Calculated properties

SrCdAsH [P63mc], at 300 K by r2SCAN => phonon thermal conductivity along the a axis 3.5 W/m-K, κ_L along b 3.5 W/m-K, lattice part of the thermal conductivity along c 2.3 W/m-K